Simulation summary

A neutral strontium vacancy defect (Vac_Sr) in Fe2SrP4 [I4/mmm] (periodic cell with 28 atoms) was studied in hybrid DFT (HSE06), where its electronic density of states near the Fermi level (within about 0.4 eV) equals 0.401 states/eV per atom. Within rVV10, a neutral antimony vacancy defect (Vac_Sb) (site 2 of 4) in Sb8Te3 [C2/m] (antimony-rich, 33 atoms/cell) is found to have an energy of formation of 1.60 eV. Within vdW-DF3-opt1, GaAlP2Te4Se4 [P1] (remark: doubtful: it relaxed to a cell whose proportions differ from the given one's by over 8%) is found to have an enthalpy of formation of -0.15 eV per atom. An isolated sheet of TiHfS4 was studied in DFT (r2SCAN), where its conduction band minimum below the vacuum level equals 5.69 eV. Within HISS, the (100) facet of Pb2BaF5I [P4/nmm] (12.0 Å slab) is found to have an E_vac − E_VBM of 7.27 eV. CuZnAs [P-3m1] was studied in hybrid DFT (HSE06) (remark: doubtful: it includes the strain energy of another functional's geometry), where its enthalpy of formation equals -0.05 eV per atom. Within SOGGA, Ti substituting for In (6-fold site) in brownmillerite Sr2In2O5 [Ima2] (1 in 8) (remark: doubtful: it includes the strain energy of another functional's geometry) is found to have a substitution energy E_sub of -4.23 eV. Within DFT (r2SCAN), tellurium incorporated on the antimony sublattice (Te_Sb) (site 2 of 2) in Ba3Sb2O [Pbam] (1 out of 16) is found to have a substitution energy E_sub of -0.68 eV.